Simulation summary

amorphous indium-gallium oxide (3:1 In:Ga), In atom (bonded to 6 O; 2.94 Å from the defect) at an O vacancy holding two H (charge +2; as one H on metal and a hydroxyl; the missing O was bonded to 4 In; nearest metals In at 2.2 Å, In at 2.2 Å, In at 2.2 Å, In at 2.7 Å and In at 3.8 Å) by DFT (r2SCAN) (remark: such values missed their lab check, which had only other elements; a learned potential made the glass) -> ¹¹⁵In C_Q 165 MHz, quadrupolar asymmetry 0.36
amorphous In-Ga-Zn-O (In:Ga:Zn = 3:2:1), In atom (with a share of the trapped electrons; neighbours O at 2.14, 2.15, 2.18, 2.24 and 2.39 Å; nearest metal In at 3.11 Å; 1.97 Å from the defect) at an O vacancy with one H 2.8 Å away (charge -1; as H on metal; the missing O was bonded to 4 In; the metals nearest to the vacant site are In at 1.7 Å, In at 2.0 Å, In at 2.2 Å, In at 2.4 Å and Ga at 3.4 Å) by LAK on r2SCAN geometries (remark: such values missed their lab check, which had only other elements; a learned potential made the glass; it may ionize in a larger cell; metals trap two of the electrons, and in HSE06 such forms are almost never as stable as charge +1; the sign means little, as η is near 1) -> ¹¹⁵In C_Q -168 MHz, quadrupolar asymmetry 0.92
amorphous In-Ga oxide (In:Ga = 1:1), In atom (bonded to 5 O; to 6 O without the defect; 3.81 Å from the defect) at an O vacancy holding two H (charge 0; as two H on metals; the missing O was bonded to 3 In and 1 Ga; nearest metals In at 1.9 Å, In at 2.1 Å, Ga at 2.4 Å, In at 2.5 Å and In at 3.9 Å) by LAK on r2SCAN geometries (remark: such values missed their lab check, which had only other elements; a learned potential made the glass) -> ¹¹⁵In C_Q 370 MHz
amorphous In-Ga-Zn-O (In:Ga:Zn = 1:4:1), In atom (bonded to 6 O; 3.42 Å from the defect) at interstitial H (charge -1; as H on metal; nearest metals Ga at 1.6 Å, Ga at 1.6 Å, Ga at 2.5 Å, Ga at 3.1 Å and Ga at 3.3 Å) by LAK on r2SCAN geometries (remark: such values missed their lab check, which had only other elements; a learned potential made the glass; usually not the lowest form at this charge; includes a lasting rearrangement of the glass) -> ¹¹⁵In C_Q 234 MHz
amorphous In-Zn oxide (In:Zn = 1:2), In atom (bonded to 6 O; 2.65 Å from the defect) at interstitial H (charge -1; as a hydroxyl; nearest metals Zn at 2.3 Å, Zn at 2.5 Å, In at 2.6 Å, In at 2.6 Å and In at 2.8 Å) by HSE06 on r2SCAN geometries (remark: such values missed their lab check, which had only other elements; a learned potential made the glass; it may ionize in a larger cell; metals trap two of the electrons, and in HSE06 such forms are almost never as stable as charge +1; includes a lasting rearrangement of the glass) -> ¹¹⁵In C_Q -113 MHz
amorphous In-Ga-Zn-O (In:Ga:Zn = 2:1:3), In atom (neighbours O at 2.10, 2.16, 2.19 and 2.20 Å; H at 1.80 Å; nearest metal Zn at 3.10 Å; 1.8 Å from the defect) at an O vacancy with one H 3.7 Å away (charge +1; as H on metal; the missing O was bonded to 3 In and 2 Zn; the metals nearest to the vacant site are Zn at 2.2 Å, In at 2.2 Å, In at 2.3 Å, In at 2.5 Å and Zn at 2.5 Å) by HSE06 on r2SCAN geometries (remark: such values missed their lab check, which had only other elements; a learned potential made the glass; the sign means little, as η is near 1) -> ¹¹⁵In C_Q -238 MHz, quadrupolar asymmetry 0.97
amorphous In-Ga-Zn-O (In:Ga:Zn = 2:1:1), In atom (bonded to 5 O; 3.76 Å from the defect) at an O vacancy with one H 2.1 Å away (charge -1; as H on metal; the missing O was bonded to 2 Ga and 1 Zn; the metals nearest to the vacant site are Ga at 1.6 Å, Zn at 1.9 Å, Ga at 1.9 Å, Ga at 2.7 Å and Zn at 3.4 Å) by HSE06 on r2SCAN geometries (remark: such values missed their lab check, which had only other elements; a learned potential made the glass; it may ionize in a larger cell; metals trap two of the electrons, and in HSE06 such forms are almost never as stable as charge +1) -> ¹¹⁵In C_Q 369 MHz
amorphous In2O3, In atom (bonded to 6 O; 2.68 Å from the defect) at interstitial H (charge -1; as a hydroxyl; nearest metals In at 2.5 Å, In at 2.7 Å, In at 2.8 Å, In at 2.9 Å and In at 2.9 Å) by HSE06 on r2SCAN geometries (remark: such values missed their lab check, which had only other elements; a learned potential made the glass; it may ionize in a larger cell; metals trap two of the electrons, and in HSE06 such forms are almost never as stable as charge +1; includes a lasting rearrangement of the glass) -> ¹¹⁵In C_Q 365 MHz
amorphous In-Ga-Zn-O (In:Ga:Zn = 3:1:1), In atom (bonded to 5 O; to 6 O without the defect; 2.91 Å from the defect) at interstitial H (charge -1; as a hydroxyl; nearest metals Zn at 2.5 Å, Ga at 2.7 Å, In at 2.7 Å, Zn at 2.7 Å and In at 2.9 Å) by DFT (r2SCAN) (remark: such values missed their lab check, which had only other elements; a learned potential made the glass; it may ionize in a larger cell; metals trap two of the electrons, and in HSE06 such forms are almost never as stable as charge +1) -> ¹¹⁵In C_Q -171 MHz, quadrupolar asymmetry 0.36
a-InGaZnO4 obtained at a quenching rate of 3 K ps⁻¹, In atom (neighbours O at 2.11, 2.14, 2.18 and 2.27 Å; H at 1.76 Å; nearest metal Zn at 2.91 Å; 1.76 Å from the defect) at an O vacancy holding two H (charge 0; as two H on metals; the missing O was bonded to 2 In and 2 Zn; nearest metals In at 2.0 Å, Zn at 2.0 Å, Zn at 2.2 Å, In at 2.7 Å and Ga at 3.3 Å) by HSE06 on r2SCAN geometries (remark: such values missed their lab check, which had only other elements; a learned potential made the glass; the sign means little, as η is near 1) -> ¹¹⁵In C_Q 404 MHz, quadrupolar asymmetry 0.94
amorphous indium-gallium oxide (2:1 In:Ga), In atom (bonded to 6 O at 2.07 to 2.35 Å), defect-free, quenched sample 4 by r2SCAN with semicore states (remark: such values missed their lab check, which had only other elements; a learned potential made the glass) -> ¹¹⁵In C_Q 246 MHz
amorphous In-Ga-Zn-O (In:Ga:Zn = 5:1:6), In atom (bonded to 5 O at 2.07 to 2.28 Å), defect-free, quenched sample 6 by r2SCAN with semicore states (remark: such values missed their lab check, which had only other elements; a learned potential made the glass) -> ¹¹⁵In C_Q 317 MHz